First-principles data

Crystal	Symmetry	Theory	Remark	Result	experiment
Na2HoIO6	P21/c	HSE	4f levels left out	theoretical direct band gap 4.67 eV; theoretical SOC-corrected band gap 4.66 eV; theoretical direct gap Eg,dir with spin-orbit coupling included 4.67 eV	-
tetragonal Sn3PdRh4Sr2	P-4m2	r²SCAN	-	mean Bader effective charge QB of Sr 1.42 e; mean Bader effective charge QB of Rh -0.81 e; mean Bader effective charge QB of Pd -0.43 e; mean Bader effective charge QB of Sn 0.28 e	-
orthorhombic FeBiY2O7	Imma	r2SCAN+U	-	electron occupation of the 4d subshell per yttrium atom 1.1; occupied Y 4d band centre relative to the VBM -3.51 eV; electron occupation of the 6s subshell per bismuth atom 1.0; occupied Bi 6s band centre relative to the VBM -9.86 eV; electron occupation of the 6p subshell per bismuth atom 1.1; occupied Bi 6p band centre relative to the VBM -5.25 eV	-
orthorhombic In4Pt4La3	Immm	r²SCAN	-	interband ε2 at 0.5 eV 83; interband ε2 at 0.75 eV 46; interband ε2 at 1 eV 31; interband ε2 at 1.25 eV 28; interband ε2 at 1.5 eV 22; interband ε2 at 2 eV 14	-
triclinic C22H36CuN6O12	P-1	r2SCAN+rVV10	-	minimum hydrogen–oxygen bond distance d_min 0.98 Å; minimum nitrogen–hydrogen bond distance d_min 1.06 Å; minimum hydrogen–carbon bond distance d_min 1.09 Å; minimum carbon–oxygen bond distance d_min 1.23 Å; minimum nitrogen–carbon bond distance d_min 1.33 Å; minimum nitrogen–copper bond distance d_min 1.97 Å	-
BaSm2FeS5	I4/mcm	r²SCAN	-	single-crystal elastic constant C11 114 GPa; single-crystal elastic constant C12 50.3 GPa; single-crystal elastic constant C13 42.4 GPa; single-crystal elastic constant C33 122 GPa; single-crystal elastic constant C44 39.8 GPa; single-crystal elastic constant C66 44.1 GPa	-
Sr6PdAg2	P21/c	r²SCAN	-	EFG Vzz (Pd) 1.47 ×10²¹ V/m²; asymmetry parameter of the electric field gradient at Pd 0.81; size of the Pd NMR quadrupolar coupling CQ 23.5 MHz; highest NQR transition frequency for Pd 6.42 MHz; EFG Vzz (Ag) 3.31 ×10²¹ V/m²; asymmetry parameter of the electric field gradient at Ag 0.89	-
BiAu3O6	C2/m	r2SCAN shifted to the HSE06 gap	-	zero-frequency electronic refractive index 2.67; high-frequency dielectric constant 7.11; real refractive index (589 nm) 2.96; birefringence Δn at long wavelengths 0.569; Δn at 589 nm 0.790; energy at which direct absorption first reaches 1 per micrometre 1.84 eV	-
monoclinic Sr2P2Se6	P21/c	r2SCAN+rVV10	-	single-crystal elastic constant C44 25.0 GPa; single-crystal elastic constant C55 22.2 GPa; single-crystal elastic constant C66 16.4 GPa; single-crystal elastic constant C15 -3.3 GPa; single-crystal elastic constant C25 0.5 GPa; single-crystal elastic constant C35 1.7 GPa	-
monoclinic AmCs3O2Cl4	C2/c	r2SCAN+rVV10	-	magnitude of the Am spin magnetic moment with spin-orbit coupling 3.25 μB; magnitude of the O spin magnetic moment with spin-orbit coupling 0.17 μB; total spin mag. moment incl. SO coupling 3.86 μB per formula unit	-
tetragonal MnZn4Se5	I-4	r2SCAN+rVV10	-	electron effective mass m* 0.19 m_e	-
Ag2Au3Zn2	C2/m	r²SCAN	-	DOS(EF) (with SOC) 0.25 per eV per atom	-
trigonal Ti3ZrC2Sb2	P3m1	r²SCAN	-	theoretical energy band gap 0.00 eV	-
cubic GaRhMnCr	F-43m	r²SCAN	-	interband ε2 at 3 eV 17; interband ε2 at 5 eV 8.7	-
orthorhombic CuBi3SrS6	Pmc21	r2SCAN + spin-orbit coupling	-	VB spin splitting 33 meV; conduction-band spin splitting 170 meV	-
tetragonal TiZrPb2O6	P4mm	r2SCAN + spin-orbit coupling	-	VB spin splitting 13 meV; spin-splitting coefficient αVB 0.39 eV Å; conduction-band spin splitting 0.00 meV	-
tetragonal Ga7AuCa2	P-4m2	r²SCAN	-	EFG Vzz (Ca) 0.66 ×10²¹ V/m²; asymmetry parameter of the electric field gradient at Ca 0.88; size of the Ca NMR quadrupolar coupling CQ 0.656 MHz; highest NQR transition frequency for Ca 0.129 MHz	-
orthorhombic Ga2CuPt2La	Cmmm	r²SCAN	-	density of electronic states at εF 0.51 per eV per atom	-
hexagonal BiInTl	P-6m2	r2SCAN+rVV10	-	real part of the dielectric constant at a wavelength of 633 nm -9.8; ε″(633 nm) 18	-
cotunnite (PbCl2)	Pnma	r2SCAN+rVV10	-	bulk/shear modulus ratio 2.62; longitudinal sound velocity vL 2.90 km/s; shear sound velocity 1.46 km/s; Debye-averaged speed of sound 1.64 km/s; Debye characteristic temperature 165 K; κL,min 0.37 W/(m K)	longitudinal speed of sound 2.698 km/s (orthorhombic, 298 K, isotropic Hill average from single-crystal constants, Brillouin scattering elastic constants), transverse speed of sound 1.323 km/s (orthorhombic, single crystal, 298 K, isotropic Hill average from single-crystal elastic constants, Brillouin scattering), Debye temperature 148.7 K (orthorhombic, 298 K, from elastic constants, from Hill average velocities, Brillouin scattering elastic constants)
stillwellite-type BaBPO5	-	r²SCAN	-	average QTAIM atomic volume of Ba 23.4 Å³; average QTAIM atomic volume of B 1.2 Å³; average QTAIM atomic volume of P 2.8 Å³; average QTAIM atomic volume of O 15.1 Å³	-
Cs2CO3	Pnma	r²SCAN	-	average QTAIM atomic volume of Cs 35.4 Å³; average QTAIM atomic volume of C 3.5 Å³; average QTAIM atomic volume of O 17.4 Å³	-
trigonal Ag2Ca3Ge	P-3m1	r²SCAN	-	average QTAIM atomic volume of Ca 14.6 Å³; average QTAIM atomic volume of Ag 32.4 Å³; average QTAIM atomic volume of Ge 37.1 Å³	-
tetragonal ZnNb14Ta	P4/mmm	r²SCAN	-	interband ε2 at 0.5 eV 109; interband ε2 at 0.75 eV 70; interband ε2 at 1 eV 56; interband ε2 at 1.25 eV 39; interband ε2 at 1.5 eV 35; interband ε2 at 2 eV 23	-